Simulation summary

Calculations on the AlO4P(001) surface [P21] (4.5 Å film) with GGA-PBE yield a CBM depth below vacuum of 2.73 eV.

With GGA-PBEsol, we obtain for the Ge6Ti2W(001) surface [C222] (20.1 Å film) a surface energy per unit area of 1.68 J m-2.